First-principles data

With HSE06 (relaxed in HSE06), we obtain for O_i in amorphous InGaZnO4 with a low mass density of 5.53 g/cm³ (site whose relaxed q = 0 state is a peroxy group, bonds in Å: first O to Zn 2.09 and In 2.12, second O to Zn 2.14 and In 2.15) (remark: a learned potential made the glass; not checked against measurements, and a related check on crystals missed; one site in one model) a (0/-1) charge transition level below the CBM of 1.16 eV, a (-1/-2) charge transition level below the CBM of 1.76 eV, a (0/-2) charge transition level above the VBM of 1.15 eV, a (0/-1) charge transition level above the VBM of 1.45 eV and a (-1/-2) charge transition level above the VBM of 0.85 eV.
With DD-PBE0, we obtain for a-In-Ga-O (In:Ga = 2:1) containing an O_i defect (site whose relaxed q = 0 state is a peroxy group, bonds in Å: first O to Ga 1.90 and In 2.28, second O to Ga 1.89 and In 2.48) (remark: a learned potential made the glass; not checked against measurements, and a related check on crystals missed; a single hole may be bound too weakly; one site in one model; a lower form of another sort isn't counted) a (0/-1) charge transition level below the CBM of 0.57 eV, a (-1/-2) charge transition level below the CBM of 1.42 eV, a (0/-1) charge transition level above the VBM of 2.59 eV and a (-1/-2) charge transition level above the VBM of 1.74 eV.
Calculations on N-doped amorphous In-Ga-O (one N_O, In:Ga = 1:1) (on a host O site, original nearest neighbours Ga (1.84 Å), Ga (1.84 Å) and In (2.18 Å)) with DFT (r2SCAN) (remark: a learned potential made the glass; not checked against measurements, and a related check on crystals missed; a single hole may be bound too weakly; one site in one model; includes a lasting rearrangement of the glass) yield a (+1/0) charge transition level below the CBM of 0.36 eV and a (+1/0) charge transition level above the VBM of 1.38 eV.
Calculations on oxygen vacancy (V_O) in amorphous indium zinc oxide with In:Zn = 1:1 (162-atom model no. 4) with HISS (remark: a learned potential made the glass; not checked against measurements) yield a thermodynamic (+2/0) level measured downwards from the conduction band minimum, with the site optimized separately for each charge state of -0.07 eV.
With hybrid DFT (HSE06), we obtain for interstitial O2 in a-InGaZnO with In:Ga:Zn = 1:4:1 (site: beside a void, form at q = 0: triplet O2, metal bonds: none on either O) (remark: a learned potential made the glass; not checked against measurements, and a related check on crystals missed; one site in one model) a (0/-2) charge transition level below the CBM of 0.81 eV, a (0/-1) charge transition level below the CBM of 0.96 eV and a (-1/-2) charge transition level below the CBM of 0.66 eV.
Calculations on a-In-Zn-O (In:Zn = 5:1) containing an O_i defect (at a site where it rests at charge 0 as a peroxide ion, with O bonded to Zn at 1.98 Å, Zn at 2.05 Å, In at 2.22 Å, and O bonded to Zn at 2.01 Å, In at 2.42 Å, In at 2.44 Å) with hybrid DFT (HSE06) (remark: a learned potential made the glass; not checked against measurements, and a related check on crystals missed; the RPA puts such levels lower in energy; one site in one model; includes a lasting rearrangement of the glass) yield a (0/-2) charge transition level below the CBM of 0.40 eV.
Calculations on O vacancy in amorphous In–Ga–Zn–O with a cation ratio In:Ga:Zn of 3:1:1 (averaged over samples) with DFT (r2SCAN) (remark: a learned potential made the glass; not checked against measurements; the RPA puts such levels lower in energy; some of its traps are shallow in r2SCAN, and may ionise in a larger cell) yield a thermodynamic (+2/0) level measured downwards from the conduction band minimum, with the site optimized separately for each charge state of -0.57 eV.
Calculations on O_i defect in amorphous In-Ga-Zn oxide, cation ratio In:Ga:Zn = 1:1:2 (site relaxing to a peroxide at q = 0, first O: d(O–Ga) = 1.97, 2.05 Å, second O: d(O–Ga) = 1.92 Å, d(O–Zn) = 1.95 Å) with HISS (remark: a learned potential made the glass; not checked against measurements, and a related check on crystals missed; one site in one model; includes a lasting rearrangement of the glass) yield a (0/-2) charge transition level below the CBM of 1.05 eV and a (0/-2) charge transition level above the VBM of 2.38 eV.
With hybrid DFT (HSE06), we obtain for interstitial H in amorphous In-Ga-Zn oxide (In:Ga:Zn = 5:1:6) (162-atom sample no. 7) (remark: a learned potential made the glass; not checked against measurements; the RPA puts such levels lower in energy) an E_CBM − ε(+1/-1) for the lowest-energy site at each q (hydride only at q = -1) of -1.05 eV and a thermodynamic (+1/-1) level measured downwards from the conduction band minimum, with the site optimized separately for each charge state of -0.57 eV.
With DFT (r2SCAN), we obtain for nitrogen substituting for oxygen in amorphous indium gallium zinc oxide (In:Ga:Zn = 1:2:1) (at an O site originally bonded to Ga at 1.84 Å, Zn at 1.88 Å, Ga at 1.88 Å) (remark: a learned potential made the glass; not checked against measurements, and a related check on crystals missed; the RPA puts such levels lower in energy; one site in one model; may include the glass's own relaxation) a (+1/-1) charge transition level below the CBM of 0.36 eV.
Calculations on an O vacancy in amorphous Ga-Zn oxide (Ga:Zn = 2:1) (168-atom sample no. 3) with HSE06 (relaxed in HSE06) (remark: a learned potential made the glass; not checked against measurements; the RPA puts such levels lower in energy) yield a thermodynamic (+2/0) level measured downwards from the conduction band minimum, with the site optimized separately for each charge state of 0.10 eV.
Calculations on oxygen vacancy (V_O) in amorphous indium zinc oxide with In:Zn = 2:1 (3 In in the first coordination shell of the O site, averaged over 7 sites) with hybrid DFT (HSE06) (remark: a learned potential made the glass; not checked against measurements; the RPA puts such levels lower in energy; leaves out sites that trap nothing; some of its traps are shallow in r2SCAN, and may ionise in a larger cell) yield a (+2/0) charge transition level below the CBM of -0.30 eV and a thermodynamic +2/0 transition level measured down from the CBM, both charges on a single site of -0.22 eV.